| Formula | Space group | Theory | Mean bond length between the Sb site and its 7 nearest neighbours [Å] |
|---|---|---|---|
| NiSb2Se6 | C2/m | r²SCAN+rVV10 | 2.928 |